r²SCAN run on Mn₅GaN₂(100) surface in No. 65 finished: work function φ = 3.9 eV